Relaxed structures from a DFT study of an ordered monolayer of the phosphonic acid C10H6F17O3P (R-PO(OH)2 → RPO3* + H2, R = 1H,1H,2H,2H-perfluorodecyl) on bare Ta(110)

They can include metastable forms, forms that only their symmetry keeps from distorting, and reference structures, such as a clean host or a free molecule. Many lattices were held, and may come from another functional. Learned potentials proposed many of the starting structures, and made any amorphous part.

A slab (20 C, 34 F, 8 H, 6 O, 2 P and 28 Ta atoms), relaxed in rev-vdW-DF2 with the first 14 atoms held:
98
Lattice="-9.5081 2.6893 0 -0.9508 -5.3786 0 0 0 42" pbc="T T F"
Ta -2.852 -4.034 1
Ta -9.508 -1.345 1
Ta -6.656 -1.345 1
Ta -3.803 -1.345 1
Ta -0.951 -1.345 1
Ta -7.606 1.345 1
Ta -4.754 1.345 1
Ta -7.606 -2.689 3.329
Ta -4.754 -2.689 3.329
Ta -1.902 -2.689 3.329
Ta -8.557 0 3.329
Ta -5.705 0 3.329
Ta -2.852 0 3.329
Ta 0 0 3.329
Ta -2.831 -4.021 5.596
Ta -6.678 -1.351 5.638
Ta -4.77 1.344 5.629
Ta -7.625 1.352 5.638
Ta -0.936 -1.353 5.672
Ta -9.484 -1.342 5.653
Ta -3.801 -1.335 5.712
Ta -5.743 0.041 7.836
Ta -1.891 -2.732 7.869
Ta -2.741 0.128 7.906
Ta -4.839 -2.754 7.989
Ta -7.615 -2.728 8.065
Ta -10.401 -2.637 8.147
Ta -8.542 0.039 8.082
O -2.294 -1.409 9.594
O -4.285 0.044 9.577
O -7.651 -2.545 10.128
O -4.586 -2.435 10.107
O -8.733 -0.219 10.141
O -10.198 -2.341 10.205
P -3.691 -1.217 10.31
P -8.846 -1.691 10.635
C -3.419 -0.844 12.044
H -2.5 -0.233 12.083
H -2.612 -2.849 12.439
C -8.718 -1.636 12.426
H -4.258 -0.217 12.391
H -6.767 1.804 12.511
H -7.857 -0.976 12.631
H -9.611 -1.144 12.843
C -3.289 -2.113 12.903
H -4.273 -2.59 13.034
H -8.47 1.769 13.048
C -8.494 -3.015 13.058
F -1.39 -1.373 14.115
C -2.719 -1.75 14.265
C -8.038 -2.826 14.493
F -6.814 -2.169 14.509
F -2.105 -3.973 14.739
F -5.87 0.54 14.743
F -3.392 -0.67 14.784
F -8.06 0.501 15.119
F -8.941 -2.029 15.159
C -2.778 -2.916 15.299
C -6.919 1.232 15.298
F -4.092 -3.268 15.452
F -0.844 -2.355 16.558
C -2.18 -2.605 16.711
C -6.674 1.418 16.835
F -6.508 -3.188 16.987
F -1.947 -4.918 17.249
F -2.811 -1.497 17.194
F -5.339 -0.508 17.22
F -7.757 2.067 17.347
F -7.543 -0.705 17.471
C -6.467 0.109 17.671
C -2.337 -3.73 17.786
F -3.657 -3.808 18.128
F -9.782 -1.43 18.925
C -1.458 -3.467 19.08
F -1.205 -2.132 19.198
C -6.341 0.37 19.218
F -5.27 1.193 19.43
F -5.14 -1.668 19.572
F -7.481 0.984 19.645
F -7.29 -1.623 20.121
C -6.131 -0.902 20.107
F -1.748 0.214 20.218
C -2.116 -3.947 20.415
F -3.077 -3.044 20.763
F -9.915 -2.559 21.449
C -1.097 -4.084 21.599
C -5.73 -0.548 21.587
F -9.727 -0.346 21.572
F -4.402 -0.241 21.608
F -6.449 0.53 22.018
F -5.382 -2.835 22.206
C -5.961 -1.69 22.627
F -7.278 -1.905 22.83
C -1.761 -4.101 23.016
F -1.816 0.372 23.055
F -2.249 -2.884 23.337
F -5.399 -1.326 23.801
F -0.827 -4.446 23.929

A slab (20 C, 34 F, 8 H, 6 O, 2 P and 28 Ta atoms), relaxed in rev-vdW-DF2 with the first 14 atoms held:
98
Lattice="-9.5081 2.6893 0 -0.9508 -5.3786 0 0 0 42" pbc="T T F"
Ta -2.852 -4.034 1
Ta -9.508 -1.345 1
Ta -6.656 -1.345 1
Ta -3.803 -1.345 1
Ta -0.951 -1.345 1
Ta -7.606 1.345 1
Ta -4.754 1.345 1
Ta -7.606 -2.689 3.329
Ta -4.754 -2.689 3.329
Ta -1.902 -2.689 3.329
Ta -8.557 0 3.329
Ta -5.705 0 3.329
Ta -2.852 0 3.329
Ta 0 0 3.329
Ta -5.699 -4.024 5.614
Ta -2.848 -4.034 5.611
Ta -6.658 -1.356 5.617
Ta -9.514 -1.349 5.608
Ta -3.776 -1.34 5.682
Ta -0.948 -1.345 5.687
Ta -7.628 1.34 5.68
Ta -5.698 0.001 7.702
Ta -1.916 -2.788 8.042
Ta -8.575 -0.121 8.043
Ta -7.57 -2.676 8.09
Ta -4.786 -2.704 8.083
Ta -10.439 -2.593 8.053
Ta -2.829 0.121 8.065
O -8.269 0.221 10.041
O -7.794 -3.032 10.12
O -2.002 -2.51 10.09
O -4.556 -2.319 10.097
O -3.101 -0.213 10.088
O -9.392 2.51 10.113
P -3.218 -1.684 10.584
P -8.171 1.679 10.584
C -3.188 -1.725 12.374
C -8.204 1.501 12.371
H -8.957 0.713 12.543
H -3.116 -2.793 12.645
H -5.339 -1.544 12.731
H -2.25 -1.243 12.693
H -7.23 1.088 12.68
H -0.876 -4.797 12.752
H -4.447 0.001 12.865
C -4.397 -1.082 13.067
C -9.513 -2.627 13.186
H -8.674 -1.917 13.235
F -0.452 -1.297 14.526
C -4.237 -1.293 14.564
C -8.911 2.294 14.596
F -4.154 -2.649 14.827
F -1.892 -4.049 15.045
F -6.569 -1.171 14.955
F -3.058 -0.713 14.973
F -7.836 1.626 15.138
F -5.342 0.639 15.371
C -5.371 -0.726 15.463
C -10.286 -1.954 15.578
F -9.279 -1.031 15.612
F -5.583 -2.479 17.046
C -5.266 -1.154 16.97
F -1.086 -0.686 17.027
C -1.065 -5.105 17.051
F -3.978 -0.968 17.377
F -7.431 -0.263 17.422
F -2.573 -3.301 17.489
F -9.417 -2.952 17.54
C -1.534 -3.986 18.045
C -6.19 -0.381 17.967
F -5.675 0.866 18.148
F -10.004 -0.438 18.251
F -7.328 -2.017 19.284
F -2.339 0.355 19.282
C -2.016 -4.558 19.436
C -6.319 -1.104 19.369
F -5.154 -1.758 19.645
F -0.257 -0.215 19.804
F -2.661 -2.38 20.153
F -7.711 0.623 20.201
C -2.008 -3.496 20.591
C -6.625 -0.127 20.553
F -5.551 0.696 20.737
F -0.717 -3.164 20.875
F -4.002 -4.207 21.708
F -8.011 -1.623 21.825
C -2.674 -3.99 21.919
C -6.904 -0.833 21.924
F -5.834 -1.621 22.238
F -1.128 0.218 22.296
F -3.078 -1.797 22.812
F -8.135 1.01 22.865
C -2.556 -3.003 23.126
C -7.131 0.144 23.127
F -6.009 0.843 23.405
F -1.271 -2.843 23.507
F -3.252 -3.519 24.165
F -7.462 -0.591 24.212

A slab (20 C, 34 F, 8 H, 6 O, 2 P and 28 Ta atoms), relaxed in rev-vdW-DF2 with the first 14 atoms held:
98
Lattice="-9.5081 2.6893 0 -0.9508 -5.3786 0 0 0 42" pbc="T T F"
Ta -2.852 -4.034 1
Ta -9.508 -1.345 1
Ta -6.656 -1.345 1
Ta -3.803 -1.345 1
Ta -0.951 -1.345 1
Ta -7.606 1.345 1
Ta -4.754 1.345 1
Ta -7.606 -2.689 3.329
Ta -4.754 -2.689 3.329
Ta -1.902 -2.689 3.329
Ta -8.557 0 3.329
Ta -5.705 0 3.329
Ta -2.852 0 3.329
Ta 0 0 3.329
Ta -2.844 -4.058 5.601
Ta -5.716 -4.013 5.604
Ta -9.49 -1.344 5.634
Ta -7.618 1.346 5.641
Ta -0.95 -1.367 5.696
Ta -6.656 -1.327 5.702
Ta -3.804 -1.344 5.69
Ta -2.018 -2.81 7.936
Ta -4.83 -2.749 7.928
Ta -5.59 0.117 7.946
Ta -2.785 0.057 7.93
Ta -10.399 -2.659 7.952
Ta -7.659 -2.719 7.986
Ta -8.55 -0.008 7.966
O -5.186 -1.416 9.639
O -2.434 -1.283 9.65
O -10.001 -0.108 9.65
O -7.119 0.117 9.692
O -0.096 -0.306 10.075
O -7.507 -2.375 10.153
P -1.031 -1.485 10.334
P -6.57 -1.193 10.364
H -4.59 -2.328 11.978
C -1.261 -1.722 12.092
C -6.206 -0.877 12.101
H -5.646 0.074 12.114
H -1.601 -2.753 12.27
H -8.756 1.835 12.294
H -2.094 -1.052 12.358
H -7.152 -0.726 12.642
C -5.367 -2.016 12.699
H -5.985 -2.899 12.921
C -9.508 1.315 12.912
H -9.049 0.412 13.336
F -1.969 -4.711 13.553
F -3.902 -0.454 13.738
C -4.588 -1.641 13.952
F -8.877 -1.849 14.052
C -0.378 -0.457 14.054
F -3.651 -2.626 14.187
C -9.628 -2.651 14.889
F -1.254 -1.083 14.907
F -6.131 -0.31 15.163
F -7.91 1.644 15.21
F -6.291 -2.526 15.336
C -5.413 -1.476 15.262
F -1.657 -3.898 16.033
C -9.951 -1.809 16.195
F -9.003 -0.831 16.294
F -3.48 -0.665 16.421
C -4.58 -1.452 16.591
F -4.174 -2.73 16.85
F -0.378 -0.958 17.443
C -9.943 -2.62 17.543
F -8.691 -3.128 17.72
F -6.69 -1.284 17.709
C -5.384 -0.907 17.83
F -5.315 0.455 17.826
F -2.052 -3.919 18.618
C -0.814 -4.459 18.81
F -9.41 -0.761 18.95
C -4.85 -1.449 19.198
F -3.489 -1.357 19.202
F -5.209 -2.761 19.296
F -0.991 -0.713 20.13
C -10.355 -2.587 20.151
F -6.676 -0.246 20.189
F -8.286 2.017 20.249
C -5.408 -0.679 20.452
F -4.612 0.404 20.678
F -1.802 -3.352 21.229
C -0.916 -4.372 21.43
F -6.489 -2.423 21.67
F -9.19 -1.154 21.661
C -5.45 -1.545 21.754
F -4.278 -2.24 21.861
C -1.359 -5.128 22.726
F -1.714 -0.088 22.665
F -9.178 1.82 22.901
F -6.711 0.093 22.971
C -5.638 -0.724 23.074
F -4.546 0.016 23.351
F -1.174 -4.311 23.785
F -5.842 -1.59 24.092

A slab (10 C, 17 F, 4 H, 3 O, 1 P and 16 Ta atoms), relaxed in rev-vdW-DF2 with the first 8 atoms held:
51
Lattice="5.7048 0 0 -1.9016 5.3786 0 0 0 42" pbc="T T F"
Ta 0.951 1.345 1
Ta 3.803 1.345 1
Ta 0 4.034 1
Ta 2.852 4.034 1
Ta 0 0 3.329
Ta 2.852 0 3.329
Ta -0.951 2.689 3.329
Ta 1.902 2.689 3.329
Ta 0.953 1.35 5.645
Ta 3.803 1.341 5.591
Ta 2.858 4.033 5.641
Ta 0.005 4.038 5.723
Ta 0.068 0.007 7.887
Ta 1.899 2.764 7.895
Ta 2.964 0.159 7.985
Ta 4.62 2.486 8.065
O 1.363 0.012 9.679
O 1.487 3.978 9.721
O -0.796 2.876 10.143
P 0.068 4.12 10.379
H 2.659 1.179 11.79
C 0.187 4.455 12.132
H 3.963 0.17 12.462
C 2.878 0.351 12.486
H -0.862 4.541 12.467
H 0.609 3.567 12.629
F 2.766 3.118 13.759
C 2.459 0.769 13.884
F 1.111 1.078 13.874
F 4.533 1.889 14.272
C 3.19 2.02 14.476
F 0.711 5.087 14.751
F 3.409 4.612 15.899
C 2.951 2.252 16.006
F 1.605 2.348 16.217
F 3.435 1.162 16.661
F -0.719 3.27 16.68
C 3.642 3.5 16.653
C 3.143 3.764 18.128
F 1.971 4.456 18.073
F 0.876 0.212 18.234
F 2.91 2.574 18.749
C -1.533 4.572 18.993
F -0.515 3.737 19.354
F 4.739 0.917 19.948
C 3.549 5.187 20.291
F 1.785 0.964 20.8
F 2.706 4.28 20.869
C 0.798 0.232 21.369
F -0.561 4.531 21.969
F 0.183 0.985 22.307

A slab (10 C, 17 F, 4 H, 3 O, 1 P and 16 Ta atoms), relaxed in rev-vdW-DF2 with the first 8 atoms held:
51
Lattice="-5.7048 0 0 -0.9508 -5.3786 0 0 0 42" pbc="T T F"
Ta -5.705 -4.034 1
Ta -2.852 -4.034 1
Ta -3.803 -1.345 1
Ta -0.951 -1.345 1
Ta -4.754 -2.689 3.329
Ta -1.902 -2.689 3.329
Ta -2.852 0 3.329
Ta 0 0 3.329
Ta -0.949 -1.352 5.596
Ta -3.807 -1.347 5.62
Ta -5.706 -4.045 5.736
Ta -2.853 -4.029 5.678
Ta -1.842 -2.615 7.901
Ta -2.975 -0.073 7.912
Ta -0.162 -0.152 7.964
Ta -4.611 -2.602 8.054
O -1.498 -3.914 9.625
O -4.32 -0.076 9.708
O -4.869 -2.98 10.17
P -5.833 -4.15 10.37
H -2.017 -2.856 12.046
H -0.227 -0.007 12.032
C -6.245 -4.485 12.081
H -5.332 -4.747 12.636
C -1.292 -3.316 12.74
H -0.585 -2.539 13.071
F -3.103 -4.649 13.513
C -2.066 -3.826 13.942
F -3.559 -1.993 14.01
F -1.256 -4.6 14.736
C -2.686 -2.691 14.814
F -1.669 -1.851 15.179
F -4.527 -3.893 15.702
C -3.448 -3.155 16.105
F -4.747 -1.162 16.282
F -2.619 -3.949 16.837
C -3.958 -1.988 17.029
F -2.877 -1.284 17.475
F -5.923 -3.079 17.812
C -4.788 -2.478 18.274
F -0.217 -0.399 18.574
F -4.049 -3.396 18.961
C -5.21 -1.336 19.268
F -4.086 -0.75 19.777
F -1.535 -2.369 20
C -0.38 -1.821 20.475
F -2.424 -5.09 20.883
F -5.398 -2.771 21.174
C -0.784 -0.702 21.493
F -5.402 -0.175 22.095
F -1.576 -1.259 22.437

A slab (10 C, 17 F, 4 H, 3 O, 1 P and 16 Ta atoms), relaxed in rev-vdW-DF2 with the first 8 atoms held:
51
Lattice="5.7048 0 0 -1.9016 5.3786 0 0 0 42" pbc="T T F"
Ta 0.951 1.345 1
Ta 3.803 1.345 1
Ta 0 4.034 1
Ta 2.852 4.034 1
Ta 0 0 3.329
Ta 2.852 0 3.329
Ta -0.951 2.689 3.329
Ta 1.902 2.689 3.329
Ta 0.949 1.346 5.613
Ta 3.796 1.358 5.638
Ta -0.016 4.037 5.639
Ta 2.851 4.033 5.709
Ta 0.947 5.373 7.773
Ta 0.059 0.113 8.087
Ta 1.811 2.584 8.101
Ta -0.93 2.676 8.08
O 4.566 2.824 10.132
O 2.026 3.018 10.113
O 3.485 5.125 10.077
P 3.351 3.665 10.602
H -0.779 5.243 12.349
C 3.314 3.76 12.391
H 2.437 4.382 12.641
H 3.14 2.754 12.801
H -0.29 3.642 12.976
C -1.105 4.383 12.957
F 5.322 0.537 14.333
F 2.387 0.974 14.27
C -1.363 4.878 14.367
C 1.801 0.04 15.096
F 3.801 3.866 15.129
F 0.775 4.378 15.245
F 1.08 1.978 16.264
C 1.543 0.713 16.491
F 3.892 1.082 16.623
F 0.599 0.004 17.167
C 2.813 0.789 17.402
F 3.131 3.068 18
F 1.085 4.939 17.972
C 2.725 1.88 18.532
F 1.434 2.004 18.948
F 4.777 0.985 19.367
C 3.607 1.547 19.786
F -0.854 3.575 19.99
F 2.935 0.642 20.558
C 3.948 2.802 20.658
F 2.805 3.524 20.861
F -0.072 1.658 21.927
C 4.563 2.477 22.058
F -0.737 3.633 22.63
F 3.655 1.89 22.866

A slab (10 C, 17 F, 4 H, 3 O, 1 P and 20 Ta atoms), relaxed in rev-vdW-DF2 with the first 10 atoms held:
55
Lattice="-6.6556 2.6893 0 -0.9508 -5.3786 0 0 0 42" pbc="T T F"
Ta -2.852 -4.034 1
Ta -6.656 -1.345 1
Ta -3.803 -1.345 1
Ta -0.951 -1.345 1
Ta -4.754 1.345 1
Ta -4.754 -2.689 3.329
Ta -1.902 -2.689 3.329
Ta -5.705 0 3.329
Ta -2.852 0 3.329
Ta 0 0 3.329
Ta -3.808 -1.361 5.617
Ta -6.656 -1.341 5.635
Ta -0.95 -1.336 5.633
Ta -2.848 -4.043 5.715
Ta -4.746 1.349 5.679
Ta -5.752 -0.019 7.839
Ta -7.581 -2.69 7.902
Ta -2.964 -0.131 7.939
Ta -4.754 -2.653 7.956
Ta -1.799 -2.62 8.009
O -1.405 -0.027 9.591
O -4.362 -3.987 9.682
O -2.069 -2.926 10.148
P -2.949 -4.154 10.354
H -3.936 -0.419 11.697
C -2.114 0.781 12.091
H -1.248 0.12 12.253
F -4.977 1.855 12.3
C -3.406 0.064 12.537
H -2.879 -3.692 12.686
F -6.338 -0.323 13.17
C -4.372 1.022 13.216
H -3.149 -0.72 13.263
C -5.485 0.299 14.044
F -4.642 -3.537 14.105
F -0.101 -0.379 14.306
F -1.841 -2.331 14.663
F -4.882 -0.661 14.816
C -6.309 1.221 15.01
C -0.91 -2.165 15.656
F -5.484 1.655 16
F -7.209 -0.703 16.134
F -1.986 -0.152 16.317
F -3.627 -2.585 16.55
C -1.574 -1.354 16.828
C -2.799 -2.077 17.507
F -4.301 -0.227 17.658
F -0.649 -1.132 17.801
F -2.313 -3.11 18.258
C -3.647 -1.139 18.433
F -5.562 -2.589 18.504
C -4.732 -1.869 19.293
F -2.817 -0.477 19.291
F -5.457 -0.933 19.944
F -4.166 -2.689 20.202

A slab (10 C, 17 F, 4 H, 3 O, 1 P and 20 Ta atoms), relaxed in rev-vdW-DF2 with the first 10 atoms held:
55
Lattice="-6.6556 2.6893 0 -0.9508 -5.3786 0 0 0 42" pbc="T T F"
Ta -2.852 -4.034 1
Ta -6.656 -1.345 1
Ta -3.803 -1.345 1
Ta -0.951 -1.345 1
Ta -4.754 1.345 1
Ta -4.754 -2.689 3.329
Ta -1.902 -2.689 3.329
Ta -5.705 0 3.329
Ta -2.852 0 3.329
Ta 0 0 3.329
Ta -6.651 -1.346 5.64
Ta -4.742 1.35 5.631
Ta -2.862 -4.019 5.656
Ta -0.969 -1.355 5.654
Ta -3.787 -1.347 5.695
Ta -5.675 0.03 7.78
Ta -0.032 -0.01 7.789
Ta -4.783 -2.723 8.11
Ta -1.888 -2.74 8.139
Ta -2.825 0.079 8.123
O -4.593 -2.303 10.105
O -2.053 -2.563 10.202
O -3.083 -0.229 10.154
P -3.259 -1.695 10.651
H -5.586 -1.458 12.174
C -3.435 -1.681 12.441
H -4.771 0.04 12.691
H -3.383 -2.733 12.767
C -4.789 -1.054 12.819
H -2.586 -1.143 12.893
F -0.812 -4.285 13.744
C -5.16 -1.361 14.256
F -6.73 0.409 14.363
F -5.046 -2.721 14.493
C -6.622 -0.937 14.607
F -4.308 -0.72 15.126
F -2.689 -4.482 15.611
F -2.218 -2.339 15.975
C -7.08 -1.222 16.08
C -1.942 -3.619 16.363
F -6.854 -2.54 16.359
F -6.32 -0.45 16.908
F -3.675 1.01 17.385
C -2.354 -3.782 17.873
F -4.17 -2.243 17.861
C -3.876 -3.541 18.17
F -1.085 0.328 18.268
F -1.635 -2.887 18.611
F -5.673 1.191 19.253
C -4.286 -3.801 19.661
F -6.029 -2.144 19.822
F -3.156 0.255 19.948
C -4.822 1.92 20.007
F -3.499 -3.054 20.488
F -5.032 1.622 21.309

A slab (10 C, 17 F, 4 H, 3 O, 1 P and 20 Ta atoms), relaxed in rev-vdW-DF2 with the first 10 atoms held:
55
Lattice="-6.6556 2.6893 0 -0.9508 -5.3786 0 0 0 42" pbc="T T F"
Ta -2.852 -4.034 1
Ta -6.656 -1.345 1
Ta -3.803 -1.345 1
Ta -0.951 -1.345 1
Ta -4.754 1.345 1
Ta -4.754 -2.689 3.329
Ta -1.902 -2.689 3.329
Ta -5.705 0 3.329
Ta -2.852 0 3.329
Ta 0 0 3.329
Ta -3.817 -1.365 5.622
Ta -6.671 -1.347 5.644
Ta -0.946 -1.316 5.637
Ta -2.837 -4.033 5.715
Ta -4.74 1.342 5.655
Ta -5.739 -0.002 7.804
Ta -4.771 -2.69 7.932
Ta -2.944 -0.073 7.894
Ta -1.785 -2.517 8.032
Ta -7.597 -2.664 8.101
O -3.94 -4.09 9.567
O -0.695 0.26 10.083
O -2.013 -2.593 10.167
P -2.618 -3.975 10.459
H -4.339 1.235 11.637
C -3.166 -4.181 12.16
H -4.679 -2.589 12.252
C -4.607 -3.682 12.369
H -2.145 0.116 12.368
H -2.453 -3.665 12.823
F -6.401 0.991 13.163
F -6.729 -2.342 13.77
C -4.128 1.33 13.761
F -3.997 -0.037 13.955
C -5.619 1.7 14.042
F -4.295 -3.425 14.704
F -1.726 -1.752 14.953
F -1.198 0.34 15.495
C -6.105 1.422 15.509
C -0.967 -0.974 15.784
F -5.865 0.107 15.796
F -6.32 -3.171 16.345
F -3.712 -1.685 16.787
C -1.412 -1.261 17.269
F -3.13 0.398 17.313
F -1.214 -2.59 17.515
C -2.912 -0.923 17.588
F -0.631 -0.524 18.109
F -5.621 -1.808 18.724
C -3.323 -1.178 19.08
F -5.203 0.324 19.078
F -3.043 -2.471 19.416
C -4.837 -0.939 19.396
F -2.609 -0.341 19.888
F -5.028 -1.122 20.721
